First-principles data

According to r2SCAN, an O atom (bonded to 2 In and 2 Zn; 3.87 Å from the defect) at interstitial H (charge +1; as a hydroxyl; nearest metals In at 2.6 Å, In at 2.7 Å, In at 2.8 Å, In at 2.9 Å and Ga at 3.1 Å) in amorphous In-Ga-Zn-O (In:Ga:Zn = 4:2:3) (remark: such values missed their lab check; a learned potential made the glass) has a ¹⁷O QCC (C_Q) of 2.40 MHz and a quadrupolar asymmetry of 0.43.

According to r²SCAN with semicore states, an O atom (bonded to 3 Ga at 1.81 to 2.06 Å) in amorphous In-Ga oxide (In:Ga = 1:5) (defect-free, quenched sample 3) (remark: such values missed their lab check; a learned potential made the glass) has a ¹⁷O QCC (C_Q) of 5.19 MHz.

According to LAK on r²SCAN geometries, an O atom (bonded to 3 In and 1 Ga; 3.12 Å from the defect) at an O vacancy holding one H (charge -1; as H on metal; the missing O was bonded to 1 In, 1 Ga and 1 Zn; nearest metals In at 1.8 Å, Zn at 2.1 Å, Ga at 2.3 Å, In at 3.2 Å and In at 3.3 Å) in amorphous In-Ga-Zn oxide (In:Ga:Zn = 2:3:1) (remark: such values missed their lab check; a learned potential made the glass; it may ionize in a larger cell; metals trap two of the electrons, and in HSE06 such forms are almost never as stable as charge +1; includes a lasting rearrangement of the glass) has a ¹⁷O QCC (C_Q) of 2.59 MHz.

At the r2SCAN level, an O atom (bonded to 1 Ga and 2 Zn; 2.99 Å from the defect) at an O vacancy (charge +2; the missing O was bonded to 1 Ga and 2 Zn; nearest metals Zn at 2.4 Å, Ga at 2.4 Å, Zn at 3.0 Å, Zn at 3.2 Å and Zn at 3.5 Å) in amorphous Ga-Zn oxide (Ga:Zn = 1:2) (remark: such values missed their lab check; a learned potential made the glass) shows a ¹⁷O QCC (C_Q) of 5.78 MHz and a quadrupolar asymmetry of 0.25.

At the LAK on r²SCAN geometries level, an O atom (bonded to 1 In and 2 Zn; 1.55 Å from the defect) at interstitial H (charge -1; as a hydroxyl; nearest metals Zn at 2.4 Å, Zn at 2.6 Å, Zn at 2.7 Å, Zn at 2.9 Å and Zn at 3.0 Å) in amorphous In-Zn oxide (In:Zn = 1:5) (remark: such values missed their lab check; a learned potential made the glass; it may ionize in a larger cell; metals trap two of the electrons, and in HSE06 such forms are almost never as stable as charge +1) shows a ¹⁷O QCC (C_Q) of 2.80 MHz.

At the HSE06 on r²SCAN geometries level, an O atom (bonded to 1 Ga and 3 Zn; 3.65 Å from the defect) at interstitial H (charge -1; as H on metal; nearest metals Zn at 1.6 Å, Ga at 1.8 Å, In at 2.8 Å, In at 3.1 Å and In at 3.3 Å) in amorphous In-Ga-Zn oxide (In:Ga:Zn = 2:1:2) (remark: such values missed their lab check; a learned potential made the glass; usually not the lowest form at this charge; the sign means little, as η is near 1) shows a ¹⁷O QCC (C_Q) of 2.67 MHz.

At the HSE06 on r²SCAN geometries level, an O atom (bonded to 2 Ga and 1 Zn; 2.96 Å from the defect) at interstitial H (charge -1; as a hydroxyl; nearest metals Zn at 2.7 Å, In at 2.7 Å, In at 3.1 Å, Zn at 3.2 Å and Ga at 3.3 Å) in amorphous In-Ga-Zn oxide (In:Ga:Zn = 1:4:1) (remark: such values missed their lab check; a learned potential made the glass; metals trap two of the electrons, and in HSE06 such forms are almost never as stable as charge +1) shows a ¹⁷O QCC (C_Q) of 5.10 MHz.

At the HSE06 on r²SCAN geometries level, an O atom (bonded to 2 In and 1 Ga; to 3 In and 1 Ga without the defect; 2.82 Å from the defect) at interstitial H (charge -1; as a hydroxyl; nearest metals Ga at 2.4 Å, In at 2.5 Å, In at 2.8 Å, In at 3.0 Å and In at 3.6 Å) in amorphous In-Ga-Zn-O (In:Ga:Zn = 3:2:1) (remark: such values missed their lab check; a learned potential made the glass; it may ionize in a larger cell; metals trap two of the electrons, and in HSE06 such forms are almost never as stable as charge +1; the sign means little, as η is near 1) shows a ¹⁷O QCC (C_Q) of 3.07 MHz.

According to r2SCAN, an O atom (bonded to 1 Ga and 3 Zn; 2.45 Å from the defect) at an O vacancy holding two H (charge 0; as two H on metals; the missing O was bonded to 2 In and 2 Zn; nearest metals In at 2.0 Å, Zn at 2.1 Å, Zn at 2.2 Å, In at 2.9 Å and Ga at 3.1 Å) in amorphous In-Ga-Zn oxide (In:Ga:Zn = 1:1:4) (remark: such values missed their lab check; a learned potential made the glass; the sign means little, as η is near 1) has a ¹⁷O QCC (C_Q) of 3.88 MHz and a quadrupolar asymmetry of 0.95.

At the HSE06 on r²SCAN geometries level, an O atom (bonded to 1 Ga and 2 Zn; 2.98 Å from the defect) at an O vacancy holding one H (charge -1; as H on metal; the missing O was bonded to 1 Ga and 3 Zn; nearest metals Ga at 1.6 Å, Zn at 1.8 Å, Zn at 2.1 Å, Zn at 2.7 Å and Ga at 3.2 Å) in amorphous Ga-Zn mixed oxide with a molar Ga-to-Zn ratio of 1:5 (remark: such values missed their lab check; a learned potential made the glass; metals trap two of the electrons, and in HSE06 such forms are almost never as stable as charge +1) shows a ¹⁷O QCC (C_Q) of 4.99 MHz.

At the LAK on r²SCAN geometries level, an O atom (bonded to 2 In and 2 Zn; 3.85 Å from the defect) at interstitial H (charge +1; as a hydroxyl; nearest metals Zn at 2.2 Å, Zn at 2.5 Å, In at 2.7 Å, In at 2.8 Å and Zn at 2.8 Å) in amorphous In-Zn oxide (In:Zn = 1:3) (remark: such values missed their lab check; a learned potential made the glass) shows a ¹⁷O QCC (C_Q) of -2.01 MHz.

At the r²SCAN with semicore states level, an O atom (bonded to 3 In and 1 Zn at 2.07 to 2.37 Å) in amorphous In-Zn mixed oxide with a molar In-to-Zn ratio of 2:1 (quenched structure 8, no defects) (remark: such values missed their lab check; a learned potential made the glass) shows a ¹⁷O QCC (C_Q) of -2.63 MHz.